DFT results

| compound | symmetry | system | functional | remark | mass-weighted displacement ΔQ between the charge states (+2/+1) [amu^½ Å] | largest displacement of an atom between the charge states (+2/+1) [Å] |
|---|---|---|---|---|---|---|
| 4H-silicon carbide | No. 186 | P–H complex (P_C–H_i), on the quasi-cubic site of C, net spin 0 μB at charge +2 and 1 μB at charge +1, in a metastable form at charge +1 | DFT-r2SCAN | one charge is never the lowest (negative U); it has rearranged away from the named sites; the pair isn't bound at some charges | 1.22 | 0.49 |